{"compound": "HfSiO4", "space_group": "#187", "method": "DFT (r2SCAN)", "effective mass of electrons [m_e]": 0.65}
{"compound": "BaPbZr2O6", "space_group": "Cmcm", "method": "DFT-PBE", "effective mass of electrons [m_e]": 0.66}
{"compound": "Mo2SSe3", "system": "2D sheet", "method": "GFN1-xTB (tight binding)", "effective mass of electrons [m_e]": 0.58}
{"compound": "InGaO3", "space_group": "R3c", "system": "+1.5% biaxial strain in the (11-20) plane", "method": "GLLB-SC", "effective mass of electrons [m_e]": 0.22}